compound; symmetry; theory; atomic volume [A^3/atom]
Hf₃In₅; Cmmm, orthorhombic; HSE12+SOC; 21.7